DD-RSH-CAM run on Si2ON2 (Cmc21), As on O's site finished: nearest-neighbor As-N distance (charge state +3) = 2.08 Å, arsenic displacement from the lattice site in the +3 charge state = 2.03 Å, nearest-neighbor As-N distance (charge state +2) = 2.13 Å, arsenic displacement from the lattice site in the +2 charge state = 1.39 Å, nearest-neighbor As-Si distance (charge state +1) = 2.22 Å, arsenic displacement from the lattice site in the +1 charge state = 1.11 Å
DD-RSH-CAM run on h-boron nitride (P6₃/mmc, no. 194), Asᵢ defect finished: nearest-neighbor As-N distance (charge state +3) = 1.95 Å, nearest-neighbor As-N distance (charge state +2) = 2.01 Å, nearest-neighbor As-N distance (charge state +1) = 2.23 Å, nearest-neighbor As-N distance (charge state 0) = 2.02 Å, nearest-neighbor As-N distance (charge state -1) = 2.00 Å, nearest-neighbor As-B distance (charge state -2) = 2.06 Å
HSE run on orthorhombic Si₂CN₄ (silicon carbodiimide nitride) (Aea2, no. 41), As_C defect (remark: this charge state isn't settled) finished: nearest-neighbor As-N distance (charge state -3) = 1.70 Å, arsenic displacement from the lattice site in the -3 charge state = 0.97 Å
DD-RSH-CAM run on monoclinic Al₇BN₈ (Cm, no. 8), As_Al defect, an ordered alloy, on the 4b site with 4 N neighbours at a mean 1.90 Å (remark: this charge state isn't settled) finished: nearest-neighbor As-N distance (charge state +2) = 1.74 Å, arsenic displacement from the lattice site in the +2 charge state = 0.13 Å, nearest-neighbor As-N distance (charge state 0) = 1.90 Å, arsenic displacement from the lattice site in the 0 charge state = 0.29 Å, nearest-neighbor As-N distance (charge state -2) = 1.99 Å, arsenic displacement from the lattice site in the -2 charge state = 0.50 Å
r²SCAN run on GaAl7N8 (Cm), As on N's site, an ordered alloy, on the 2a site with 3 Al + 1 Ga neighbours at a mean 1.91 Å finished: nearest-neighbor As-N distance (charge state +6) = 1.88 Å, arsenic displacement from the lattice site in the +6 charge state = 1.55 Å, nearest-neighbor As-Al distance (charge state +2) = 2.28 Å, arsenic displacement from the lattice site in the +2 charge state = 0.08 Å, nearest-neighbor As-Al distance (charge state +1) = 2.25 Å, arsenic displacement from the lattice site in the +1 charge state = 0.10 Å
HSE run on YAl3N4 (Cm), As on Al's site, an ordered alloy, on the 2a site with 4 N neighbours at a mean 1.96 Å finished: nearest-neighbor As-N distance (charge state +2) = 1.81 Å, arsenic displacement from the lattice site in the +2 charge state = 0.12 Å, nearest-neighbor As-N distance (charge state 0) = 1.87 Å, arsenic displacement from the lattice site in the 0 charge state = 0.22 Å, nearest-neighbor As-N distance (charge state -2) = 2.06 Å, arsenic displacement from the lattice site in the -2 charge state = 0.50 Å
DD-RSH-CAM run on InN (indium nitride), As_N defect finished: nearest-neighbor As-N distance (charge state +2) = 2.00 Å, arsenic displacement from the lattice site in the +2 charge state = 0.60 Å, nearest-neighbor As-In distance (charge state +1) = 2.50 Å, arsenic displacement from the lattice site in the +1 charge state = 0.11 Å, nearest-neighbor As-In distance (charge state 0) = 2.49 Å, arsenic displacement from the lattice site in the 0 charge state = 0.09 Å
HSE run on alpha-silicon nitride, As_Si defect, on the 6c site with 4 N neighbours at a mean 1.74 Å finished: nearest-neighbor As-N distance (charge state +1) = 1.77 Å, arsenic displacement from the lattice site in the +1 charge state = 0.01 Å, nearest-neighbor As-N distance (charge state -1) = 1.88 Å, arsenic displacement from the lattice site in the -1 charge state = 1.48 Å, nearest-neighbor As-N distance (charge state -3) = 1.91 Å, arsenic displacement from the lattice site in the -3 charge state = 1.73 Å
HSE run on AlN (aluminum nitride), As_N defect finished: nearest-neighbor As-N distance (charge state +6) = 1.86 Å, arsenic displacement from the lattice site in the +6 charge state = 1.45 Å, nearest-neighbor As-N distance (charge state +3) = 1.96 Å, arsenic displacement from the lattice site in the +3 charge state = 0.53 Å, nearest-neighbor As-Al distance (charge state +2) = 2.30 Å, arsenic displacement from the lattice site in the +2 charge state = 0.18 Å